NbRbF$_{6}$ (R$\bar{3}$, rhombohedral) | r2SCAN | calculated density: 3.75 g/cc | energy above the convex hull of competing phases: -53 meV atom⁻¹ | cohesive energy E$_{c}$: 4.97 eV per atom
KSi$_{3}$As$_{3}$ (Pbam, orthorhombic) | HSE06 | calculated smallest direct band-gap energy E$_{g}$,dir: 2.07 eV
Ga$_{4}$HgP$_{4}$Se (R3m, rhombohedral) | r2SCAN | net spin moment: 0.00 μB per atom
skutterudite NiSb$_{3}$ | r2SCAN | G: 39 GPa | modulus of elasticity: 101 GPa
MnK$_{6}$Te$_{4}$ (P6$_{3}$mc, hexagonal) | r2SCAN | ΔH$_{f}$: -1.18 eV per atom
cubic K$_{2}$TeCl$_{6}$ | AFQMC on cohesion (with the RPA's size correction) | AFQMC cohesive energy: 2.77 eV per atom | proportion of the cohesion energy arising from correlation effects: 45.3 %
ZnSr$_{2}$TeO$_{6}$(001) surface (C2/m, monoclinic) | r2SCAN | surface energy per unit area: 1.12 J/m²
Ba$_{2}$NH (R$\bar{3}$m, rhombohedral) | r2SCAN | net spin moment: 0.00 μB per atom
FeMnP$_{2}$(102) surface (Pmc2$_{1}$, orthorhombic) | r2SCAN | surface energy per unit area: 1.39 J/m²
ZnHf$_{3}$O (Cmcm, orthorhombic) | r2SCAN | calculated bandgap energy: 0.00 eV
Mn$_{2}$WB$_{4}$ (Immm, orthorhombic) | r2SCAN | net spin moment: 0.60 μB per atom
Li2CdGeS4 (Pmn21) | G0W0 from r2SCAN | calculated smallest vertical QP gap minus fundamental QP gap (G₀W₀ without e–h interaction): 0.00 eV
V$_{4}$LiO$_{5}$F$_{7}$ (P1, triclinic) | r2SCAN+U | ΔH$_{f}$: -2.81 eV per atom
SnHgLi$_{2}$Se$_{4}$(101) surface (I$\bar{4}$2m, tetragonal) | r2SCAN | ionisation energy: 5.35 eV
PtPdMg$_{4}$ (I422, tetragonal) | r2SCAN | B$_{0}$: 72 GPa
OsMgO$_{4}$ (Cmmm, orthorhombic) | r2SCAN | net spin moment: 0.00 μB per atom
Na4(O2)3 (R3c) | r2SCAN (remark: the magnetic order is undecided) | largest atomic magnetic moment: 0.26 μ_B | saturation magnetisation μ_0M_s: 0.20 T | energy of the lowest non-ferromagnetic order relative to the ferromagnetic state: 3 meV per magnetic atom
Sn$_{2}$CuCoZr$_{2}$ (P3m1, trigonal) | r2SCAN | ΔH$_{f}$: -0.47 eV per atom
Si$_{2}$BP (P222$_{1}$, orthorhombic) | r2SCAN+rVV10 | calculated density: 2.63 g/cc | energy above the convex hull of competing phases: 182 meV atom⁻¹ | cohesive energy E$_{c}$: 4.94 eV per atom
InZnAgTe$_{3}$ (C222$_{1}$, orthorhombic) | r2SCAN+rVV10 | G: 17 GPa | modulus of elasticity: 45 GPa
Ti4GeSi7 (I212121) | the RPA on the volume (on r2SCAN's orbitals) | volume in the random-phase approximation: 14.35 Å3/atom
ZrBaN$_{2}$ (P4/nmm, tetragonal) | r2SCAN | net spin moment: 0.00 μB per atom
tetragonal Mn$_{2}$B (I4/mcm, tetragonal) | r2SCAN | largest atomic magnetic moment: 2.62 μ_B | saturation magnetisation μ_0M_s: 0.03 T | magnitude of the spin polarisation P at the Fermi energy: 39 % | energy of the lowest non-ferromagnetic order relative to the ferromagnetic state: -277 meV per magnetic atom
NH$_{4}$FeS$_{2}$O$_{8}$ (R3, rhombohedral) | r2SCAN+U+rVV10 | ΔH$_{f}$: -1.30 eV per atom